Simulation summary

La2Pt3AuAl4 (P-4m2) by r2SCAN -> electrons per atom (filled shells, Au 5d) 9.6, band centre from the Fermi level (filled shells, Au 5d) -5.42 eV, electrons per atom (filled shells, Al 3p) 2.1, band centre from the Fermi level (filled shells, Al 3p) -3.13 eV
Hf₄CoN₂ (Cmcm, orthorhombic) by r2SCAN -> electrons per atom (filled shells, Hf 5d) 2.8, band centre from the Fermi level (filled shells, Hf 5d) -2.82 eV, electrons per atom (filled shells, Co 3d) 7.8, band centre from the Fermi level (filled shells, Co 3d) -2.23 eV, electrons per atom (filled shells, N 2p) 4.1, band centre from the Fermi level (filled shells, N 2p) -5.26 eV